Compound  Symmetry  Theory  Enthalpy of formation [eV atom⁻¹]
MgTiAg<sub>4</sub>  No. 65  DFT-r2SCAN  -0.04
Cr<sub>5</sub>Mo<sub>2</sub>  No. 139  PET-OMat-S (machine-learned potential)  0.08